DFT results

Task: estimate the HSE06-D3(BJ)//r2SCAN+rVV10 result for the reaction O-H* + O-TaCl4* → (O)2TaCl3* + HCl (later ligand exchange; following O-H* + TaCl5 → O-TaCl4* + HCl; the grafted Ta is bonded to one O and one OH of the surface) on amorphous SiO2 with an areal OH density of 4.1 groups/nm² (surface supercell of 1.45 nm²) (remark: r2SCAN+rVV10 missed its lab check on barriers; a higher saddle may lie on the way; one patch of a glass that a learned potential made; the saddle may be that of another motion).
Answer: activation barrier 0.48 eV, reverse barrier from the adsorbed products 0.08 eV and energetic span δE, max(Ej − Ei) with state j after state i, desorption included 0.81 eV